Computed values

At the HSE06 level, the gallium–hydrogen complex (Ga$_{Al}$–H$_{i}$) in α-aluminum oxide (charge 0, spin 1/2, about C3 symmetry, nucleus: H with 1 Ga at 1.86 Å, 1 Al at 1.96 Å and 6 O at 2.02 to 2.07 Å, part of the defect and with the most spin) (remark: this charge is never the stable one) shows an A$_{iso}$(¹H) of 1382 MHz, a T(¹H) (A∥ = A$_{iso}$ + 2T) of 8.03 MHz, a net spin within the atom's Voronoi cell of 0.639 electrons, a s-projected spin magnetization within the atom's PAW sphere of 0.358 electrons and a p contribution to the site's PAW-sphere spin magnetisation of 0.001 electrons.
According to r2SCAN on HSE06 geometries, Y on Zr's site next to interstitial H in monoclinic ZrO2 in P21/c (charge -1, spin 1/2, about C1 symmetry, nucleus: H with 1 O at 0.98 Å and 1 Zr at 2.35 Å, part of the defect, 2.35 Å from the atom with the most spin) (remark: this charge is never the stable one) has an A$_{iso}$(¹H) of 7.78 MHz, a T(¹H) (A∥ = A$_{iso}$ + 2T) of 2.14 MHz and a net spin within the atom's Voronoi cell of 0.010 electrons.
According to HSE06, Hf on Al's site next to interstitial H in wurtzite AlN in P63mc (charge +1, spin 1/2, about Cs symmetry, nucleus: H with 2 Al at 2.00 to 2.01 Å, 4 N at 2.04 to 2.29 Å and 1 Hf at 2.08 Å, part of the defect and with the most spin) (remark: this charge is never the stable one) has an A$_{iso}$(¹H) of 1033 MHz, a T(¹H) (A∥ = A$_{iso}$ + 2T) of 3.99 MHz, a net spin within the atom's Voronoi cell of 0.504 electrons, a s-projected spin magnetization within the atom's PAW sphere of 0.271 electrons and a p contribution to the site's PAW-sphere spin magnetisation of 0.003 electrons.